Calculated properties

Within r2SCAN, LiMnAs (P4/nmm) is found to have a shear elastic modulus of 36 GPa and a modulus of elasticity in tension of 87 GPa.
Within r2SCAN, lithium tetrathiophosphate (Li3PS4) (No. 161) is found to have a shear elastic modulus of 13 GPa and a modulus of elasticity in tension of 34 GPa. In experiments on Li3PS4 (amorphous), the Young's modulus is 23 GPa (75Li2S-25P2S5 glass, approximate, ultrasonic velocities).
YPt2Ga (No. 194) was studied in PBE, where its shear elastic modulus equals 42.7 GPa and its modulus of elasticity in tension equals 115 GPa.
Within r2SCAN, HfNiGa (Pnma) is found to have a shear elastic modulus of 68.9 GPa and a modulus of elasticity in tension of 181 GPa.
Within r2SCAN+rVV10, cadmium(II) telluride (CdTe) (No. 164) is found to have a shear elastic modulus of 10 GPa and a modulus of elasticity in tension of 26.1 GPa. Measurements on CdTe (F-43m) find a shear modulus of 14.2 GPa. Measurements on CdTe (cubic, F-43m) find a Young's modulus of 36.52 GPa.
Within r2SCAN, ZnBe4S5 (I-4) is found to have a shear elastic modulus of 61 GPa and a modulus of elasticity in tension of 150 GPa.
Lu4Al2O (No. 139) was studied in r2SCAN, where its shear elastic modulus equals 45 GPa and its modulus of elasticity in tension equals 113 GPa.
ZrMnIr2 (No. 47) was studied in r2SCAN, where its shear elastic modulus equals 84 GPa and its modulus of elasticity in tension equals 223 GPa.
gadolinium trichloride (GdCl3) (No. 176) was studied in r2SCAN, where its shear elastic modulus equals 20 GPa and its modulus of elasticity in tension equals 51 GPa.
Within r2SCAN+rVV10, RbTe (No. 189) is found to have a shear elastic modulus of 7 GPa and a modulus of elasticity in tension of 17 GPa.
AlTiO3 (No. 155) was studied in PBE, where its shear elastic modulus equals 112 GPa and its modulus of elasticity in tension equals 286 GPa.
Within r2SCAN, GdNi4B (No. 191) is found to have a shear elastic modulus of 82 GPa and a modulus of elasticity in tension of 212 GPa.
quartz-type boron arsenate (No. 152) was studied in r2SCAN, where its shear elastic modulus equals 66 GPa and its modulus of elasticity in tension equals 158 GPa.
Within r2SCAN+rVV10, tricesium bismuthide (Cs3Bi) (No. 225) is found to have a shear elastic modulus of 5 GPa and a modulus of elasticity in tension of 14 GPa.
Within PBE, TmPt2Si2 (No. 129) is found to have a shear elastic modulus of 26.3 GPa and a modulus of elasticity in tension of 75 GPa.
Within r2SCAN+rVV10, cadmium metaniobate (CdNb2O6) (No. 12) is found to have a shear elastic modulus of 50 GPa and a modulus of elasticity in tension of 131 GPa.